Task: estimate the vdW-DF-C09 result for Bi2 Fe1 O6 Ru1 [R3] (remark: not the ground state).
Answer: DOS within ~0.2 eV of EF 0.632 states/eV per atom, electron spin polarization in an energy window around EF 27.16 % and max. atomic spin moment ms 3.571 μB